Computed values

Task: estimate the r²SCAN result for Li3H3ICl2Br3 [Cm].
Answer: static relative permittivity 4.8

Q: What does GGA-PBEsol give for In2CoNiSb2 [R3m] (-1% biaxial strain in the (10-10) plane)?
A: The volume is 19.1 Å³/atom.

Task: estimate the PET-OMat-S (machine-learned potential) result for monoclinic Li2Sn3Ti6Zn [C2/m, No. 12].
Answer: bulk modulus B_0 91 GPa

Q: What does HSE give for rhombohedral AlCoIrTa [R3m, No. 160]?
A: The E_f is -0.91 eV atom⁻¹.

Task: estimate the rVV10 result for triclinic F2NbS2 [P-1, No. 2] (under an applied pressure of 1 GPa).
Answer: lowest Γ-point phonon frequency excluding acoustic modes (imaginary reported as negative) 118.8 cm-1

Task: estimate the r²SCAN result for trigonal Ga5InN6 [P3m1, No. 156].
Answer: E_f -0.51 eV atom⁻¹

Task: estimate the PET-MAD-S 1.6+D3(BJ) (machine-learned potential) result for orthorhombic Br3FI4 [Imm2, No. 44].
Answer: Hill-averaged shear modulus G_H 4.87 GPa, Young's modulus (Voigt–Reuss–Hill average) 12.30 GPa, Γ-point frequency of the computational cell's topmost phonon branch 294.5 cm-1, formation energy referenced to the Cmcm phases of IBr and IF 4.582 meV/atom and Hill-averaged Poisson ratio 0.264

Task: estimate the r²SCAN result for IrSe2 [P42/mnm] (remark: without LO-TO splitting).
Answer: top zone-centre optical mode 282 cm-1

Task: estimate the r²SCAN result for tetragonal AsLa2O2SbZn2 [P4mm, No. 99].
Answer: volume 20.2 Å³/atom

Q: What does GGA-PBEsol give for rhombohedral Al4As2GaSb3 [R3m, No. 160]?
A: The volume is 26.6 Å³/atom.

Q: What does MACE-MPA-0 (machine-learned potential) give for rhombohedral AlB2LuO6 [R-3, No. 148]?
A: The stiffness matrix element C44 is 74.74 GPa, the Hill-averaged Poisson ratio is 0.277, the polycrystalline P-wave velocity is 7.357 km/s, the S-wave velocity of the polycrystalline material is 4.087 km/s and the Θ_D (elastic) is 639.2 K.

Q: What does rVV10 give for Ge3S5Te [P31m] (remark: without LO-TO splitting)?
A: The top zone-centre optical mode is 331 cm-1.

Task: estimate the HSEsol result for monoclinic CrCuTe4 [P2/m, No. 10] ((100) in-plane biaxial strain of +3%).
Answer: magnetization M 0.51 μ_B/atom

Q: What does GGA-PBEsol give for tetragonal AuPd2Pt [P4/mmm, No. 123] (lattice fixed to that of PtPd2Cu)?
A: The basal-plane resistivity scaling figure of merit (ρ_0λ) is 5.216 10⁻¹⁶ Ω m² and the ρλ product along [001] is 5.657 10⁻¹⁶ Ω m².

Task: estimate the GGA-PBEsol result for tetragonal AuBaGe3 [I4mm, No. 107].
Answer: bulk modulus B_0 73 GPa

Q: What does r²SCAN give for wolframite InO4Ta [P2/c, No. 13]?
A: The lowest Γ-point phonon frequency excluding acoustic modes (imaginary reported as negative) is 108.3 cm-1.